Compound & Case & Functional & Remark & Result \\
\hline
NH$_2$/NH-terminated β-Si$_3$N$_4$(0001) with 6.0 NH$_2$ nm⁻² and 6.0 NH nm⁻² & F atom (in F4H2NW; bonded to W; accepting an H bond from N; one of 3 alike) of the adsorbed product of the step N-WF5* + NH3 → N-WF4(NH2)* + HF (earlier: WF6 binds at N-H and loses F as HF), coverage 0.67 per nm² & PBEsol ΔSCF on r2SCAN+rVV10 geometries & not checked against measurements; the product may have lower forms & core-level F 1s binding-energy shift (relative to F bonded to W in gaseous WF6) -5.11 eV \\
baddeleyite-type HfO$_2$ & F at the O position neighboring F at the O position, charge 0, on the O site with 3 Hf at 2.04 to 2.14 Å, atom: F with 3 Hf at 2.20 to 2.29 Å, 1 F at 2.27 Å and 5 O at 2.55 to 2.77 Å, part of the defect & HSE06 ΔSCF on r2SCAN geometries & such values missed their lab check, which had only other elements & core-level F 1s binding-energy shift (relative to F on O's site at charge +1) -1.45 eV \\
clean NiSi(010) (Pnma setting, b the shortest axis) & F atom (in C4F6, which has no bond to the surface; bonded to C; F-C 1.34 Å; one of 4 alike) of reacted octafluorocyclobutane (split into C4F6 (with no bond to the surface) and 2 × F (on Si)), coverage 0.89 per nm² & r2SCAN ΔSCF on r2SCAN+rVV10 geometries & not checked against measurements; the thin slab distorts; the surface is metastable, as it has a lower form; other products may be lower; a charge-transfer final state, so the main line may lie higher & core-level F 1s binding-energy shift (relative to F bonded to C in gaseous C4F8, after adding the adsorbate-free surface's work function) -1.98 eV; final-state (screening) part of the F 1s shift (relative to F bonded to C in gaseous C4F8, after adding the adsorbate-free surface's work function) -1.52 eV \\
bare NiAl (110) substrate & F atom (bonded to Al and Ni of the surface; one of 2 alike) of reacted SF4 (split into S (on Al and Ni), 2 × F (on Al and Ni) and 2 × F (on Al)), coverage 1.08 per nm² & r2SCAN ΔSCF on r2SCAN+rVV10 geometries & not checked against measurements; other products may be lower & core-level F 1s binding-energy shift (relative to F bonded to S in gaseous SF4, the mean over its unlike such atoms, after adding the adsorbate-free surface's work function) -4.94 eV; initial-state part of the F 1s shift (relative to F bonded to S in gaseous SF4, the mean over its unlike such atoms, after adding the adsorbate-free surface's work function) -1.84 eV; final-state (screening) part of the F 1s shift (relative to F bonded to S in gaseous SF4, the mean over its unlike such atoms, after adding the adsorbate-free surface's work function) -3.10 eV \\
clean Si(100)-p(2×2) with buckled dimers & F atom (bonded to Si of the surface) of reacted SiMe3F (split into C3H9Si (on Si) and F (on Si)), coverage 0.85 per nm² & r2SCAN ΔSCF on r2SCAN+rVV10 geometries & not checked against measurements; other products may be lower & core-level F 1s binding-energy shift (relative to F bonded to Si in gaseous SiMe3F) -1.39 eV; initial-state part of the F 1s shift (relative to F bonded to Si in gaseous SiMe3F) 1.00 eV; final-state (screening) part of the F 1s shift (relative to F bonded to Si in gaseous SiMe3F) -2.39 eV \\
adsorbate-free W (110) facet & F atom (in F5W; bonded to W, and to W of the surface; one of 4 alike) of the adsorbed product of the step WF6 → WF5* + F*, coverage 0.88 per nm² & r2SCAN ΔSCF on r2SCAN+rVV10 geometries & not checked against measurements; the product may have lower forms & core-level F 1s binding-energy shift (relative to F bonded to W in gaseous WF6, after adding the adsorbate-free surface's work function) -4.00 eV; initial-state part of the F 1s shift (relative to F bonded to W in gaseous WF6, after adding the adsorbate-free surface's work function) -0.87 eV; final-state (screening) part of the F 1s shift (relative to F bonded to W in gaseous WF6, after adding the adsorbate-free surface's work function) -3.13 eV \\
bare RuAl (110) substrate & F atom (bonded to Mo) of intact adsorbed MoF6, coverage 1.00 per nm² & r2SCAN ΔSCF on r2SCAN+rVV10 geometries & not checked against measurements; partly dissociated, with a bond stretched by over 18%; at best metastable, as a reacted form is lower & core-level F 1s binding-energy shift (relative to F bonded to Mo in gaseous MoF6, after adding the adsorbate-free surface's work function) -5.34 eV; initial-state part of the F 1s shift (relative to F bonded to Mo in gaseous MoF6, after adding the adsorbate-free surface's work function) -2.65 eV; final-state (screening) part of the F 1s shift (relative to F bonded to Mo in gaseous MoF6, after adding the adsorbate-free surface's work function) -2.69 eV \\
bare, unpassivated (0001) surface of the α polymorph of Al$_2$O$_3$ & F atom (bonded to C, and to Al of the surface) of intact adsorbed hexafluorobutadiene, coverage 0.73 per nm² & r2SCAN ΔSCF on r2SCAN+rVV10 geometries & not checked against measurements & core-level F 1s binding-energy shift (relative to F bonded to C in gaseous C4F6, 1.35 Å from its heavy neighbour) -0.39 eV; initial-state part of the F 1s shift (relative to F bonded to C in gaseous C4F6, 1.35 Å from its heavy neighbour) 1.02 eV; final-state (screening) part of the F 1s shift (relative to F bonded to C in gaseous C4F6, 1.35 Å from its heavy neighbour) -1.41 eV \\
bare Ir(111) & F atom (bonded to N; one of 3 alike) of intact adsorbed NF3, coverage 0.98 per nm² & PBEsol ΔSCF on r2SCAN+rVV10 geometries & not checked against measurements; at best metastable, as a reacted form is lower & core-level F 1s binding-energy shift (relative to F bonded to N in gaseous NF3, after adding the adsorbate-free surface's work function) -3.46 eV \\
α-cristobalite SiO$_2$ (101) with silanol number α$_{OH}$ = 4.9 nm⁻² (single silanols) & F atom (in C2F3O2; bonded to C; one of 3 alike) of the adsorbed product of the step OH* + CF3COOH → O2CCF3* + H2O, coverage 0.61 per nm² & PBEsol ΔSCF on r2SCAN+rVV10 geometries & not checked against measurements; the product may have lower forms & core-level F 1s binding-energy shift (relative to F bonded to C in gaseous CF3COOH) -0.52 eV \\
1 ML H(fcc)/Ru(0001) & F atom (in CHF3, which has no bond to the surface; bonded to C; one of 3 alike) of reacted CF3 (turned into CHF3 (with H from the slab, with no bond to the surface)), coverage 0.99 per nm² & r2SCAN ΔSCF on r2SCAN+rVV10 geometries & not checked against measurements; other products may be lower & core-level F 1s binding-energy shift (relative to F bonded to H in gaseous HF, after adding the adsorbate-free surface's work function) -1.66 eV; initial-state part of the F 1s shift (relative to F bonded to H in gaseous HF, after adding the adsorbate-free surface's work function) 1.26 eV; final-state (screening) part of the F 1s shift (relative to F bonded to H in gaseous HF, after adding the adsorbate-free surface's work function) -2.92 eV \\
H/Si$_{0.5}$Ge$_{0.5}$(100)-(2×1) with two H per dimer, one on each atom & F atom (in CF2; bonded to C; one of 2 alike) of reacted CF2 (inserted into a surface Ge-Si bond), coverage 0.82 per nm² & r2SCAN ΔSCF on r2SCAN+rVV10 geometries & not checked against measurements; one random arrangement of the alloy; other products may be lower & core-level F 1s binding-energy shift (relative to F bonded to C in gaseous CF2) -4.76 eV; initial-state part of the F 1s shift (relative to F bonded to C in gaseous CF2) -1.94 eV; final-state (screening) part of the F 1s shift (relative to F bonded to C in gaseous CF2) -2.82 eV \\